Simulation summary

Crystal  System  Functional  Remark  Average Zr nearest-neighbor distance [Å]  Shortest distance from Zr to an atom in its first coordination shell [Å]  Longest bond distance from Zr to its first coordination shell [Å]  Displacement Δr of Zr relative to the host lattice site [Å]  Mean undoped-host bond length at the substitution site [Å]
heavily zirconium-doped SnO$_2$ (P42/mnm) with 2.08% tin-site substitution (5.7×10²⁰ cm⁻³)  periodic array of neutral dopants, at the undoped r2SCAN lattice, site symmetry mmm  r2SCAN  not checked against measurements  2.092  2.087  2.095  0.00  2.064
InGaZnO4 (R3m) with Zr on 25% of the In sites (3.1×10²¹ cm⁻³)  crystal with Ga and Zn in separate layers, periodic array of neutral dopants, at the undoped r2SCAN lattice, site symmetry 3m  r2SCAN  not checked against measurements  2.140  2.090  2.190  0.26  2.188